[DD-RSH-CAM] luzonite Ga3AlAs4 (P-43m), interstitial Pt, an ordered alloy (remark: a lower state may be missing; this method missed its lab check on levels): ZPL position for electron capture by a center of charge +1 = 1.65 eV, Franck–Condon shift for electron capture at charge +1 = 0.18 eV, average phonon energy ⟨ħω⟩ for electron trapping at a defect of charge +1 = 24 meV, lower limit on the Huang–Rhys factor for electron capture by a center of charge +1 = 7.6, configuration-coordinate crossing-point barrier for electron capture by the +1 charge state = 2.94 eV, PL band maximum ħω_max for radiative capture of a CBM electron in charge state +1 = 1.47 eV
[r2SCAN+rVV10 with HSE06 band edges + a polaron self-interaction correction] ordered Mg0.5Zn0.5Se (P-4m2, #115), Sc_Mg, ordered phase of the alloy (remark: this method missed its lab check on levels): ZPL position for hole capture by a center of charge 0 = 2.47 eV, structural relaxation energy after a defect of charge 0 captures a hole = 0.30 eV, mean energy of the phonons coupled to hole capture by a centre of charge 0 = 27 meV, lower bound on the Huang–Rhys factor S for hole capture in charge state 0 = 11.2, classical barrier for nonradiative hole capture in charge state 0 = 3.91 eV, 300 K emission peak width (FWHM) for capture of a VBM hole by the 0 charge state = 0.31 eV
[r2SCAN with HSE06 band edges] YAG (yttrium aluminum garnet) (Ia-3d, #230), Cu_Al, 16a site, CN = 6 (O), d_avg = 1.92 Å (remark: this method missed its lab check on levels): ZPL position for electron capture by a center of charge 0 = 3.21 eV, Franck–Condon shift for electron capture at charge 0 = 1.01 eV, average phonon energy ⟨ħω⟩ for electron trapping at a defect of charge 0 = 73 meV, lower limit on the Huang–Rhys factor for electron capture by a center of charge 0 = 13.9, configuration-coordinate crossing-point barrier for electron capture by the 0 charge state = 1.20 eV, emission FWHM at 300 K for electron capture in charge state 0 = 0.68 eV
[r2SCAN with HSE06 band edges] ordered ZnSe0.25S0.75 (P-43m, #215), W_i, ordered phase of the alloy (remark: a lower state may be missing): ZPL position for hole capture by a center of charge +1 = 1.70 eV, structural relaxation energy after a defect of charge +1 captures a hole = 0.31 eV, mean energy of the phonons coupled to hole capture by a centre of charge +1 = 26 meV, lower bound on the Huang–Rhys factor S for hole capture in charge state +1 = 11.9, classical barrier for nonradiative hole capture in charge state +1 = 1.53 eV, 300 K emission peak width (FWHM) for capture of a VBM hole by the +1 charge state = 0.31 eV
[HSE06] ordered In0.5Al0.5P (P-4m2, #115), Pb_In (remark: this method missed its lab check on levels): ZPL position for hole capture by a center of charge 0 = 1.51 eV, structural relaxation energy after a defect of charge 0 captures a hole = 0.28 eV, mean energy of the phonons coupled to hole capture by a centre of charge 0 = 37 meV, lower bound on the Huang–Rhys factor S for hole capture in charge state 0 = 7.6, classical barrier for nonradiative hole capture in charge state 0 = 1.33 eV, luminescence peak if a centre of charge 0 captures a hole radiatively = 1.22 eV
[DD-RSH-CAM] ordered AlSb0.5As0.5 (P-4m2, #115), C_i, ordered phase of the alloy (remark: a lower state may be missing; this method missed its lab check on levels): ZPL position for hole capture by a center of charge -1 = 0.97 eV, structural relaxation energy after a defect of charge -1 captures a hole = 0.38 eV, mean energy of the phonons coupled to hole capture by a centre of charge -1 = 34 meV, classical barrier for nonradiative hole capture in charge state -1 = 0.23 eV, luminescence peak if a centre of charge -1 captures a hole radiatively = 0.59 eV, 300 K emission peak width (FWHM) for capture of a VBM hole by the -1 charge state = 0.35 eV
[HSE06] zinc-blende ZnS, Mo_Zn: ZPL position for hole capture by a center of charge 0 = 1.97 eV, structural relaxation energy after a defect of charge 0 captures a hole = 0.41 eV, mean energy of the phonons coupled to hole capture by a centre of charge 0 = 36 meV, lower bound on the Huang–Rhys factor S for hole capture in charge state 0 = 11.4, classical barrier for nonradiative hole capture in charge state 0 = 1.49 eV, luminescence peak if a centre of charge 0 captures a hole radiatively = 1.56 eV
[r2SCAN+rVV10 with HSE06 band edges] ordered Mg0.75Cd0.25Te (P-43m, #215), Hf_Cd, ordered phase of the alloy: ZPL position for hole capture by a center of charge +1 = 1.48 eV, structural relaxation energy after a defect of charge +1 captures a hole = 0.23 eV, mean energy of the phonons coupled to hole capture by a centre of charge +1 = 27 meV, lower bound on the Huang–Rhys factor S for hole capture in charge state +1 = 8.5, classical barrier for nonradiative hole capture in charge state +1 = 1.69 eV, 300 K emission peak width (FWHM) for capture of a VBM hole by the +1 charge state = 0.27 eV
[HSE06] ordered In0.25Al0.75As (P-43m, #215), vanadium at the indium position, ordered phase of the alloy (remark: this method missed its lab check on levels): ZPL position for hole capture by a center of charge -1 = 1.51 eV, structural relaxation energy after a defect of charge -1 captures a hole = 0.19 eV, mean energy of the phonons coupled to hole capture by a centre of charge -1 = 31 meV, lower bound on the Huang–Rhys factor S for hole capture in charge state -1 = 6.0, classical barrier for nonradiative hole capture in charge state -1 = 2.37 eV, luminescence peak if a centre of charge -1 captures a hole radiatively = 1.32 eV
[r2SCAN with HSE06 band edges] Ga3AlP4 (P-43m), Co on Al's site, an ordered alloy (remark: this method missed its lab check on levels): ZPL position for electron capture by a center of charge 0 = 1.66 eV, Franck–Condon shift for electron capture at charge 0 = 0.26 eV, average phonon energy ⟨ħω⟩ for electron trapping at a defect of charge 0 = 34 meV, lower limit on the Huang–Rhys factor for electron capture by a center of charge 0 = 7.6, configuration-coordinate crossing-point barrier for electron capture by the 0 charge state = 1.92 eV, emission FWHM at 300 K for electron capture in charge state 0 = 0.29 eV
[HSE06] 2H-molybdenum(IV) telluride (P6_3/mmc, #194), Ru_i (remark: a lower state may be missing; this method missed its lab check on levels): ZPL position for hole capture by a center of charge -1 = 0.80 eV
[HSE06] zinc-blende gallium(III) phosphide, Au_Ga (remark: may be too deep): ZPL position for hole capture by a center of charge -2 = 1.14 eV, structural relaxation energy after a defect of charge -2 captures a hole = 0.15 eV, mean energy of the phonons coupled to hole capture by a centre of charge -2 = 31 meV, lower bound on the Huang–Rhys factor S for hole capture in charge state -2 = 4.9, classical barrier for nonradiative hole capture in charge state -2 = 1.59 eV, luminescence peak if a centre of charge -2 captures a hole radiatively = 0.99 eV
[r2SCAN+rVV10 with HSE06 band edges] ordered In0.75Al0.25As (P-43m, #215), Nb_Al, ordered phase of the alloy: ZPL position for hole capture by a center of charge 0 = 0.57 eV, structural relaxation energy after a defect of charge 0 captures a hole = 0.12 eV, 300 K emission peak width (FWHM) for capture of a VBM hole by the 0 charge state = 0.18 eV
[DD-RSH-CAM] HfZrO4 (P-1), Rh on Hf's site, an ordered alloy: ZPL position for electron capture by a center of charge 0 = 4.27 eV, Franck–Condon shift for electron capture at charge 0 = 0.86 eV, average phonon energy ⟨ħω⟩ for electron trapping at a defect of charge 0 = 77 meV, lower limit on the Huang–Rhys factor for electron capture by a center of charge 0 = 11.2, configuration-coordinate crossing-point barrier for electron capture by the 0 charge state = 3.39 eV, PL band maximum ħω_max for radiative capture of a CBM electron in charge state 0 = 3.41 eV
[HSE06] cubic boron monoarsenide (F-43m, #216), Ca_B (remark: not checked against measurements): ZPL position for electron capture by a center of charge 0 = 1.12 eV, Franck–Condon shift for electron capture at charge 0 = 0.27 eV, average phonon energy ⟨ħω⟩ for electron trapping at a defect of charge 0 = 32 meV, configuration-coordinate crossing-point barrier for electron capture by the 0 charge state = 0.66 eV, PL band maximum ħω_max for radiative capture of a CBM electron in charge state 0 = 0.85 eV, emission FWHM at 300 K for electron capture in charge state 0 = 0.30 eV
[HSE06] ordered AlSb0.75As0.25 (P-43m, #215), Ba_Al, ordered phase of the alloy (remark: not checked against measurements): ZPL position for electron capture by a center of charge 0 = 0.89 eV, Franck–Condon shift for electron capture at charge 0 = 0.17 eV, average phonon energy ⟨ħω⟩ for electron trapping at a defect of charge 0 = 22 meV, configuration-coordinate crossing-point barrier for electron capture by the 0 charge state = 0.75 eV, PL band maximum ħω_max for radiative capture of a CBM electron in charge state 0 = 0.72 eV, emission FWHM at 300 K for electron capture in charge state 0 = 0.23 eV